Simulation summary

At the r2SCAN-D4//ωB97X-D3(BJ) level, gaseous SiH3I (name: iodosilane) shows an adiabatic ionisation potential (AIP) of 9.47 eV. At the CCSD(T)//ωB97X-D3(BJ) level, gaseous PF2Br (name: bromodifluorophosphine) (remark: not checked against measurements) shows an adiabatic ionisation potential (AIP) of 10.40 eV, an electron affinity (adiabatic) of 0.88 eV and an anion VDE of 3.56 eV. According to r2SCAN-D4//ωB97X-D3(BJ), gaseous BCl3(AsH3) (name: (arsine)trichloroboron) (remark: not checked against measurements; DFT may falsely share the charge between the ion's pieces) has an adiabatic IP (cation fragments into a weakly bound complex) of 9.01 eV. According to r2SCAN-D4//ωB97X-D3(BJ), gaseous AsHCl2 (name: dichloroarsine) (remark: not checked against measurements) has an adiabatic ionisation potential (AIP) of 9.87 eV, an electron affinity (adiabatic) of 1.83 eV and an anion VDE of 3.68 eV. At the ωB97M-V//ωB97X-D3(BJ) level, gaseous (CH3)2CHNC(CH3)NC(CH3)2 (remark: not checked against measurements) shows an adiabatic ionisation potential (AIP) of 7.85 eV. At the ωB97M-V//ωB97X-D3(BJ) level, gaseous C6H5O (SMILES Oc1[c]cccc1) (remark: not checked against measurements) shows an adiabatic ionisation potential (AIP) of 8.42 eV. According to ωB97M-V//ωB97X-D3(BJ), gaseous HfCl2(NC4H8) (name: dichloro(pyrrolidino)hafnium) (remark: not checked against measurements) has an adiabatic ionisation potential (AIP) of 6.68 eV. At the r2SCAN-D4//ωB97X-D3(BJ) level, gaseous SiFCl3 (name: trichlorofluorosilane) shows an adiabatic ionisation potential (AIP) of 11.36 eV. At the CCSD(T)//ωB97X-D3(BJ) level, gaseous IrO2Br2 (name: dibromodioxoiridium) (remark: not checked against measurements) shows an adiabatic ionisation potential (AIP) of 9.27 eV, an electron affinity (vertical) of 2.90 eV and an electron affinity (adiabatic) of 4.59 eV. According to r2SCAN-D4//ωB97X-D3(BJ), gaseous PhCOOH (name: benzoic acid) has an adiabatic ionisation potential (AIP) of 9.19 eV. According to CCSD(T)//ωB97X-D3(BJ), gaseous Ga(NHMe) (name: (methylamido)gallium) (remark: not checked against measurements) has an adiabatic ionisation potential (AIP) of 7.95 eV. At the ωB97M-V//ωB97X-D3(BJ) level, gaseous Ge(NEtMe) (name: (ethylmethylamido)germanium) (remark: not checked against measurements) shows an adiabatic ionisation potential (AIP) of 6.20 eV. According to B2GP-PLYP-D3(BJ)//ωB97X-D3(BJ), gaseous GeFI (name: fluoroiodogermylene) (remark: not checked against measurements) has an adiabatic ionisation potential (AIP) of 9.34 eV and an electron affinity (adiabatic) of 1.38 eV. At the r2SCAN-D4//ωB97X-D3(BJ) level, gaseous PH2Me (name: methylphosphine) (remark: not checked against measurements) shows an adiabatic ionisation potential (AIP) of 8.74 eV. At the B2GP-PLYP-D3(BJ)//ωB97X-D3(BJ) level, gaseous Ge2H4 (name: digermene) (remark: not checked against measurements) shows an adiabatic ionisation potential (AIP) of 7.80 eV, an electron affinity (vertical) of 0.50 eV and an electron affinity (adiabatic) of 1.44 eV. According to ωB97M-V//ωB97X-D3(BJ), gaseous CH3CH2CH2CHOC(O)CH3 (remark: not checked against measurements) has an adiabatic ionisation potential (AIP) of 6.42 eV. According to ωB97M-V//ωB97X-D3(BJ), gaseous Ni(CO)2 (name: dicarbonylnickel) (remark: unsure, as CCSD(T) disagrees; the double hybrid and the other functionals disagree) has an adiabatic ionisation potential (AIP) of 7.22 eV. At the B2GP-PLYP-D3(BJ)//ωB97X-D3(BJ) level, gaseous PtOCl2 (name: dichlorooxoplatinum) (remark: not checked against measurements; a ground state's spin is unsure) shows an adiabatic ionisation potential (AIP) of 9.78 eV, an electron affinity (vertical) of 3.48 eV and an electron affinity (adiabatic) of 3.58 eV. At the ωB97M-V//ωB97X-D3(BJ) level, gaseous HfCl3(PMe3) (name: trichloro(trimethylphosphine)hafnium) (remark: not checked against measurements) shows an adiabatic ionisation potential (AIP) of 5.54 eV. At the r2SCAN-D4//ωB97X-D3(BJ) level, gaseous ZrI3 (name: zirconium triiodide) (remark: not checked against measurements) shows an adiabatic ionisation potential (AIP) of 7.34 eV. At the CCSD(T)//ωB97X-D3(BJ) level, gaseous BHF (name: fluorohydridoboron) shows an adiabatic ionisation potential (AIP) of 7.91 eV. At the PBE0-D3(BJ)//ωB97X-D3(BJ) level, gaseous AlMe2(NHtBu) (name: (tert-butylamido)dimethylaluminium) (remark: not checked against measurements) shows an adiabatic ionisation potential (AIP) of 7.73 eV. According to B2GP-PLYP-D3(BJ)//ωB97X-D3(BJ), gaseous [CuF]2 (name: copper monofluoride dimer) (remark: not checked against measurements) has an adiabatic ionisation potential (AIP) of 8.94 eV, an electron affinity (vertical) of 1.93 eV, an electron affinity (adiabatic) of 2.09 eV and an anion VDE of 2.31 eV. According to r2SCAN-D4//ωB97X-D3(BJ), gaseous AlO2 (name: aluminium dioxide) (remark: not checked against measurements; a ground state's spin is unsure) has an IP_ad (cation rearranges during geometry optimization) of 10.15 eV. According to r2SCAN-D4//ωB97X-D3(BJ), gaseous Cu(NH2)(acac) (name: (acetylacetonato)(amido)copper) (remark: not checked against measurements; a ground state's spin is unsure) has an adiabatic ionisation potential (AIP) of 7.61 eV. According to PBE0-D3(BJ)//ωB97X-D3(BJ), gaseous SeHEt (name: ethylhydridoselenium) (remark: not checked against measurements) has an adiabatic ionisation potential (AIP) of 8.68 eV. According to r2SCAN-D4//ωB97X-D3(BJ), gaseous P(tBu)Cl2 (name: (tert-butyl)dichlorophosphine) (remark: not checked against measurements) has an adiabatic ionisation potential (AIP) of 8.38 eV, an electron affinity (adiabatic) of 0.97 eV and an anion VDE of 2.71 eV. At the r2SCAN-D4//ωB97X-D3(BJ) level, gaseous NiCl2(py) (name: dichloro(pyridine)nickel) (remark: not checked against measurements; a ground state's spin is unsure) shows an adiabatic ionisation potential (AIP) of 9.31 eV. According to ωB97M-V//ωB97X-D3(BJ), gaseous MoI3 (name: molybdenum triiodide) (remark: not checked against measurements) has an adiabatic ionisation potential (AIP) of 8.49 eV and an electron affinity (adiabatic) of 3.15 eV. At the ωB97M-V//ωB97X-D3(BJ) level, gaseous Ni(OH)(acac) (name: (acetylacetonato)(hydroxo)nickel) (remark: not checked against measurements; a ground state's spin is unsure; spin-contaminated) shows an adiabatic ionisation potential (AIP) of 8.49 eV. At the ωB97M-V//ωB97X-D3(BJ) level, gaseous ZnEtI (name: ethyliodozinc) (remark: not checked against measurements) shows an adiabatic ionisation potential (AIP) of 9.12 eV and an electron affinity (adiabatic) of 0.43 eV. According to r2SCAN-D4//ωB97X-D3(BJ), gaseous MoF5(NHMe) (name: pentafluoro(methylamido)molybdenum) (remark: not checked against measurements; the ion is at best metastable) has an adiabatic ionisation potential (AIP) of 9.52 eV.